DFT results

At the rev-vdW-DF2 level, Si3H8 on Ni/Si-terminated NiSi(111) with preadsorbed Cp (1.9 nm⁻²) (1.54 nm² of surface per periodic cell) (remark: this method missed its lab check on clean surfaces) shows an energy of adsorption (negative = exothermic) of -0.59 eV.